Computed values

CdMgSe2TeZn [C2, monoclinic]
functional: DFT (PBEsol)
remark: doubtful
static εr: 10.0